Calculated properties

| Formula | Case | Functional | Remark | Intensity-weighted average harmonic wavenumber [cm-1] | Fundamental frequency in the Morse oscillator model [cm-1] | Harmonic frequency ω of the deuterated analog (D for H) [cm-1] |
|---|---|---|---|---|---|---|
| amorphous SiO₂ with a surface OH density of 4.1 nm⁻² | band of the antisymmetric C-H stretch of CH3 bonded to C (2 modes per cell) at the reacting site after the step (O)2Hf(NEtMe)2* + H2O → (O)2Hf(NEtMe)(OH)* + HNEtMe (earlier: Hf(NEtMe)4 binds at O-H and loses NEtMe as HNEtMe, then the grafted group loses NEtMe as HNEtMe to another O-H), 1.5 nm² per periodic cell | r2SCAN+rVV10 | such values missed their lab check in r2SCAN+rVV10; one small patch, and a learned potential made the glass; the product may have lower forms | 3100 | 2971 | 2296 |